Computed values

Task: estimate the DFT-r2SCAN result for the point defect Au_i in wurtzite GaN (N↑ − N↓ equivalent to 0 μB at q = +1 and 1 μB at q = 0, higher-lying local minimum at q = +1) (remark: such values missed their lab check).
Answer: relaxation energy (charge +1, from the geometry of charge 0) 0.82 eV

Q: What does DFT-r2SCAN give for the point defect Te_O in baddeleyite-type HfO2 (O site with Hf coordination number 4 and average bond distance 2.20 Å, supercell moment 0 μB for charge +6, 1 μB for charge +5) (remark: it has rearranged away from the named sites; one charge is never the lowest (negative U); an unsure charge correction; such values missed their lab check)?
A: The relaxation energy (charge +6, from the geometry of charge +5) is 1.29 eV and the relaxation energy (charge +5, from the geometry of charge +6) is 2.24 eV.